Task: estimate the transition-state theory on r2SCAN+rVV10 result for MoCl5 adsorbed on hydroxylated SiO2(101) in the α-cristobalite phase with 4.9 single (Q³) silanol sites per nm² (A = 1.63 nm², P = 10 Pa) (remark: not checked against measurements; includes a surface proton's move).
Answer: log10 of the equilibrium fractional coverage by the intact molecule, ignoring reactions (250 °C) -4.7

Task: estimate the r2SCAN with a full core hole result for an O atom (neighbours Ga at 1.97 Å (which has 6 O), In at 2.10 Å (6 O), In at 2.11 Å (6 O), In at 2.40 Å (5 O)) in amorphous mixed oxide of indium, gallium and zinc in the atomic proportions 5:1:3 (sample 4, generated by quenching, no defect introduced, smeared by 1 eV, energy axis anchored to the peak position measured for ZnO) (remark: not checked against measurements; a learned potential made the glass).
Answer: peak cross-section of the O K-edge absorption (1st of 2 peaks) 1.09 Mb and peak cross-section of the O K-edge absorption (2nd of 2 peaks) 0.77 Mb

Task: estimate the transition-state theory on optB88-vdW//r2SCAN+rVV10 result for the reaction Hf(NMe2)4 → HfC8H24N4(H)* (in which the surface's O-H bond parts, with what it took from the surface in brackets; Hf(NMe2)4 = tetrakis(dimethylamido)hafnium) at a full inhibitor layer of methoxytrimethylsilane (bound by SiMe3(OMe) + H* → SiC3H9* + CH4O; 2.5 per nm²), less one molecule per cell, on amorphous HfO2 with 6.7 OH per nm² (1.19 nm² cell, gas at 10 Pa) (remark: not checked against measurements; from a constrained structure, not a true saddle; one patch of a glass that a learned potential made; the product can fall back, so it assumes a further step that takes 1 s; with estimated vibrations).
Answer: log10 of the net rate per site in s⁻¹, ignoring competing reactions (150 °C) -3.2, log10 of the net rate per site in s⁻¹, ignoring competing reactions (250 °C) -6.6 and log10 of the net rate per site in s⁻¹, ignoring competing reactions (350 °C) -8.8

Task: estimate the HSE06 on r2SCAN geometries result for an O atom (bonded to 1 In, 1 Ga and 2 Zn; to 1 In, 1 Ga and 1 Zn without the defect; 3.58 Å from the defect) at interstitial H (charge +1; as a hydroxyl; nearest metals Zn at 2.5 Å, Zn at 2.5 Å, In at 2.6 Å, In at 2.8 Å and In at 3.1 Å) in amorphous InGaZnO4 (remark: such values missed their lab check; a learned potential made the glass; includes a lasting rearrangement of the glass).
Answer: quadrupole coupling C_Q of ¹⁷O -2.97 MHz

Q: What does r2SCAN meta-GGA give for an In atom (neighbours O at 2.04, 2.05, 2.05 and 2.15 Å; nearest metal Ga at 3.10 Å; 4.89 Å from the defect) at an O vacancy (charge +1; the missing O was bonded to 1 In and 2 Ga; nearest metals In at 1.9 Å, Ga at 1.9 Å, Ga at 2.3 Å, Ga at 3.1 Å and Ga at 3.7 Å) in In-Ga-O in the amorphous phase (In:Ga at. ratio 1:2) (remark: not checked against measurements; a learned potential made the glass; this method's Ga and In couplings were 30 to 70% too small in two measured radicals; the isotropic part lacks core polarization; this form is never the stable one in HSE06)?
A: The isotropic ¹¹⁵In hyperfine coupling is 111 MHz, the principal ¹¹⁵In hyperfine value (smallest in size) is 110 MHz, the principal ¹¹⁵In hyperfine value (middle in size) is 110 MHz and the principal ¹¹⁵In hyperfine value (largest in size) is 115 MHz.

Q: What does r2SCAN+rVV10 give for the reaction Ru(tmm)(CO)3 → Ru(tmm)(CO)2* + CO* (Ru(tmm)(CO)3 = tricarbonyl(trimethylenemethane)ruthenium) at a full inhibitor layer of acetylacetone (enol) (bound by Hacac → C5H7O2* + ½ H2; 3.3 per nm²) on clean (110) surface of molybdenum (A = 1.54 nm² per cell) (remark: an unconfirmed saddle)?
A: The Bader charge of the reacting Mo atom at the transition state is 0.51 e, the Bader charge of the reacting Ru atom at the transition state is 0.81 e and the Bader charge of the reacting C atom at the transition state is 0.24 e.

Q: What does HSE06 hybrid DFT give for the (Sn_Si + V_Si) complex in diamond cubic Si (space group Fd-3m, no. 227) (charge -1, spin 1/2, about C2h symmetry, nucleus: Si with 4 Si at 2.35 to 2.36 Å, 3.9 Å from the atom with the most spin, mean of 4 alike) (remark: sensitive to the k-mesh)?
A: The net spin on the atom (in its Voronoi cell) is 0.016 electrons, the net s spin on the atom (in its PAW sphere) is 0.001 electrons, the net p spin on the atom (in its PAW sphere) is 0.007 electrons and the net d spin on the atom (in its PAW sphere) is 0.001 electrons.

Q: What does r2SCAN+rVV10 give for a surface W atom (bonded to 10 W, and to S of the adsorbate; level with the adsorbate-free surface's top heavy atom) beside intact adsorbed thiophene on pristine tungsten (110) substrate (adsorbate coverage of 0.88 per nm²) (remark: at best metastable, as a reacted form is lower)?
A: The shortest bond length W-W is 2.69 Å, the longest bond length W-W is 3.19 Å and the bond length W-S (to the adsorbate) is 2.47 Å.

Q: What does BEEF-vdW on rescaled rev-vdW-DF2 geometries give for substitutional Ti at a site 2.1 Å below the Ru(0001) surface (remark: the same calculation in rev-vdW-DF2 missed its lab check on pure metals)?
A: The substitution energy (Ti taken from solid Ti, Ru returned to solid Ru) is -1.52 eV and the segregation energy (from the like site 4.2 Å deep, negative if this site is favored) is -0.54 eV.

Q: What does PBE0-D3(BJ) give for the gas-phase reaction Sn(NMe2) → Sn + NMe2?
A: The Sn-N distance to the leaving ligand in the reactant is 2.028 Å, the total Wiberg-Mayer bond order to the leaving ligand is 1.14, the relaxed force constant of the bond that breaks is 291 N/m, the Bader charge on the leaving ligand in the reactant is -0.50 e and the electronic dissociation energy to unrelaxed fragments is 263 kJ/mol.

Q: What does rev-vdW-DF2//r2SCAN+rVV10 give for the reaction [C2H3O2]* + Mo(PhEt)2 → [C2H3O2]Mo(PhEt)* + PhEt (Mo(PhEt)2 = bis(ethylbenzene)molybdenum) at a full inhibitor layer of acetic acid (bound by AcOH → C2H3O2* + ½ H2; 5.6 per nm²) on clean (100) surface of TiN (A = 1.78 nm² per cell) (remark: not checked against measurements)?
A: The reaction energy (from the separated reactants to the adsorbed products) is 1.80 eV and the reaction energy (from the separated reactants to the separated products) is 2.20 eV.

Q: What does r2SCAN+rVV10 give for the AlCl3/AlN(10-10) adsorption system with a bare substrate (intact molecule, surface coverage 1.08 nm^-2) (remark: at best metastable, as a reacted form is lower in r2SCAN+rVV10)?
A: The net Bader charge on the adsorbate is -0.08 e and the vacuum level shift on adsorption is 0.51 eV.